Computed values

compound, symmetry, system, method, remark, substitution energy [eV]
trigonal SnBiSe, P3m1, "Pb substituting for Bi (next to 3 Bi and 3 Se), 1 of 8 replaced", rVV10, -, 0.24
hcp Co, P63/mmc, "Ta substituting for Co, 1 in 36", BEEF-vdW, doubtful: it includes the strain energy of another functional's geometry, 0.08
tetragonal Rh2PdCu9, P4/mmm, "Ni substituting for Cu (site 3 of 4), 1 of 36 replaced", r2SCAN, -, 0.23
3C-SiC, F-43m, "Mn substituting for Si, 1 of 16 replaced", PET-OMat-S (machine-learned potential), -, 2.74